Calculated properties

| formula | symmetry | case | theory | remark | result | measured |
|---|---|---|---|---|---|---|
| In4C4PH12ClF12 | R3m | - | DFT (r2SCAN) | - | calculated VBM–CBM gap 3.24 eV | - |
| GeSbTe3 | R3m | - | vdW-DF-cx | - | volume per atom 29.1 Å^3/atom | - |
| Hf4Zr3N | P6322 | - | DFT (PBEsol) | - | volume per atom 19.7 Å^3/atom | - |
| RaAg2Au4 | C2/c | - | DFT (r2SCAN) | - | mass density 12.83 g/cc; energy above the lowest-energy combination of other phases 22 meV atom⁻¹; cohesive energy 3.33 eV/atom; density of states at the Fermi energy 0.29 per eV per atom | - |
| NaSrOsTcO$_{6}$ | No. 146 | - | DFT (r2SCAN) | - | shear modulus 74 GPa; E-modulus 195 GPa | - |
| ScMgGeP$_{3}$ | No. 160 | - | r2SCAN+rVV10 | - | formation energy -0.70 eV/atom | - |
| Cu$_{2}$VO$_{5}$ | No. 62 | - | DFT (r2SCAN) | - | net spin moment 0.12 μB/atom | - |
| Mo$_{2}$Mn$_{4}$Al$_{3}$C$_{3}$ | No. 63 | - | DFT (r2SCAN) | - | net spin moment 0.00 μB/atom | - |
| PtThO | P4/nmm | - | DFT (r2SCAN) | - | mass density 13.50 g/cc; energy above the lowest-energy combination of other phases 194 meV atom⁻¹; cohesive energy 7.39 eV/atom | - |
| Sr$_{2}$CoRh | No. 160 | double counting: fixed, bands: pbesol, kelvin: 300 | PBEsol+DMFT at 300 K with a fixed double counting | - | smaller of the magnetic-ion shares of the valence and conduction band edge states in DMFT, taken as 0 when no gap exists or a wide band sets it 0.00 % | - |
| CaTc(BO$_{3}$)$_{2}$ | No. 148 | - | DFT (r2SCAN) | - | shear modulus 61 GPa; E-modulus 159 GPa | - |
| Rb$_{2}$CuPd$_{2}$S$_{4}$ | No. 12 | - | r2SCAN+rVV10 | - | maximum magnetic moment on an individual atom 0.36 μB; net magnetization 0.00 T; energy of the lowest non-ferromagnetic order relative to the ferromagnetic state -11 meV per magnetic atom | - |
| SbSiSe$_{4}$ | No. 2 | - | r2SCAN+rVV10 | - | volume per atom 29.1 Å^3/atom | - |
| Na$_{5}$LiB$_{6}$O$_{12}$ | No. 5 | - | DFT (r2SCAN) | - | formation energy -2.38 eV/atom | - |
| ZnAl$_{2}$S$_{4}$ | No. 1 | - | DD-r2SCANH with spin-orbit coupling | - | calculated VBM–CBM gap 5.04 eV | ZnAl2S4 (layered hexagonal): band gap = 4.36 eV |
| Ti$_{2}$TaNb$_{7}$Te$_{16}$ | No. 187 | - | r2SCAN+rVV10 | the magnetic order is undecided | net spin moment 0.00 μB/atom | - |